When TeMoO6 (space group P4/mbm, #127) (at 15 GPa) is calculated with r2SCAN, the change in volume is -8.092 %.

We ran PBEsol on Ga2In3P4As (space group R3m, #160) (at 2 GPa) and found that its change in volume is -2.677 %.

When Hf2SnSrO6 (space group P4/mmm, #123) (at 2 GPa) is calculated with PBEsol, the change in volume is -1.093 %.

When In2AlP2As (space group P3m1) (at 3 GPa) is calculated with r2SCAN, the change in volume is -3.839 %.

When GeSi2C2 (space group R3m, #160) (at 3 GPa) is calculated with rev-vdW-DF2, the change in volume is -3.921 %.

When WTiO4 (space group I-4m2) (at 5 GPa) is calculated with PBEsol (remark: doubtful: the cell may not be fully relaxed), the change in volume is -2.723 %.

When Pd3In2PCl (space group R3m) (at 2.5 GPa) is calculated with PBEsol, the change in volume is -2.771 %.

When Cu2MgSiO4 (space group P-3m1, #164) (at 6 GPa) is calculated with PBE, the change in volume is -4.487 %.

When Ga5Te3S2 (space group I4/mmm, #139) (at 1 GPa) is calculated with PBE+D3(BJ), the change in volume is -1.860 %.

We ran PBEsol on manganese bismuthide (space group P6_3/mmc, #194) (at 6 GPa) and found that its change in volume is -7.403 %.

When hcp Mg (space group P63/mmc) (at 6 GPa) is calculated with r2SCAN, the change in volume is -11.17 %.

When WHfO5 (space group I4mm, #107) (at 3 GPa) is calculated with PBE, the change in volume is -2.342 %.

We ran PBE on NbTaLi2O6 (space group R-3, #148) (at 7.5 GPa) and found that its change in volume is -4.650 %.

When Cu6Ir3Pt (space group P-6m2) (at 8 GPa) is calculated with PBEsol, the change in volume is -3.192 %.

When Al2GaInN4 (space group P-6m2, #187) (at 8 GPa) is calculated with r2SCAN, the change in volume is -4.055 %.

We ran PBEsol on AgLaO2 (space group R-3m, #166) (at 2.5 GPa) and found that its change in volume is -2.309 %.

We ran PBEsol on Hf2Ti2VN5 (space group I4/mmm) (at 8 GPa) and found that its change in volume is -2.606 %.

We ran r2SCAN on manganese metagermanate (space group R3c, #161) (at 2.5 GPa) (remark: not the ground state) and found that its change in volume is -1.192 %.

When SnAu4Sb (space group R3, #146) (at 2 GPa) is calculated with r2SCAN, the change in volume is -2.011 %.

We ran PBEsol on TaNb3N4 (space group R-3m) (at 1.5 GPa) and found that its change in volume is -0.437 %.

When K2Hg2BiSb (space group P-6m2) (at 2 GPa) is calculated with PBEsol, the change in volume is -10.33 %.

When Ga2TeS (space group P4/mmm, #123) (at 1 GPa) is calculated with PBEsol, the change in volume is -1.467 %.

We ran PBEsol on NaNbO2S (space group P4/mmm) (at 15 GPa) and found that its change in volume is -8.531 %.

When VHfO4 (space group P4/mmm, #123) (at 12 GPa) is calculated with PBEsol, the change in volume is -3.981 %.